Simulation summary

1. tetragonal Y₄CNO₂ [No. 139], neutral native N interstitial, supercell size: 32 atoms: r²SCAN DOS within ~0.4 eV of EF 0.208 states/eV per atom